Simulation summary

r2SCAN and r2SCAN+rVV10 gives MgBe2Te3 (Cc) (remark: signs depend on the cell's orientation) an electronic part of the linear electro-optic coefficient r23 of -0.57 pm/V, an electronic part of the linear electro-optic coefficient r62 of 0.80 pm/V, an electronic part of the linear electro-optic coefficient r21 of 0.80 pm/V, an electronic part of the linear electro-optic coefficient r13 of -0.57 pm/V, an electronic part of the linear electro-optic coefficient r11 of -0.86 pm/V and an electronic part of the linear electro-optic coefficient r51 of -0.57 pm/V.
r2SCAN+SOC gives holes in δ-SrSiO3 a Seebeck coefficient at 600 K and a carrier concentration of 1e+18 cm⁻³ of 725 uV/K, a Seebeck coefficient at 600 K and a carrier concentration of 1e+19 cm⁻³ of 527 uV/K, a Seebeck coefficient at 600 K and a carrier concentration of 1e+20 cm⁻³ of 327 uV/K and a Seebeck coefficient at 600 K and a carrier concentration of 1e+21 cm⁻³ of 119 uV/K.